[r²SCAN+rVV10] ScF2 (space group P-3m1): spectral width of the hyperbolic region = 1.13 eV, chroma √(a*² + b*²) = 61, L* value = 81, a* (redness/greenness) = -15, yellowness (b*) = 59, flat-surface absorptance averaged over the solar spectrum = 50 %
[r2SCAN] Ga3Al5 (space group Cmmm): imaginary part of the interband dielectric function averaged over 800–2500 nm = 53.2, mean absorption cross section per unit volume of a small sphere in water at wavelengths from 700 to 1350 nm = 0.7 μm² per μm³, mean absorption cross section per unit volume of a small sphere in water at wavelengths from 400 to 700 nm = 1.9 μm² per μm³
[r2SCAN] YCuZn (space group Imm2): net magnetization = 0.0 μB/atom
[DD-r²SCANH with spin-orbit coupling] GaAlCl4 (space group P4/n): computed band-gap energy = 6.5 eV
[G0W0 from r²SCAN (with r²SCAN's spin-orbit coupling added)] LiSc2SbO6 (space group R3): computed direct bandgap Eg,dir (G0W0 with SOC) = 6.63 eV, computed Eg,dir − Eg (G0W0+SOC) = 0.12 eV
[r²SCAN+rVV10, from the optical spectrum] Na2SrPdBi4 (space group P4/nmm), wavelength: 633, thickness: 10: plasma frequency of the Drude term = 6.12 eV
[a learned potential, at 300 K with vibrations, on a structure that the potential relaxed and DFT didn't] La3HfSb5 (space group P6_3/mcm): volume at 300 K from a machine-learned potential including vibrational effects = 28.00 Å^3/atom
[r²SCAN, for the best-conducting or the mean polarisation] YGe2 (space group Cmmm): lowest plasmon excitation energy (polarization-averaged or polarized along the best-conducting direction) = 15.93 eV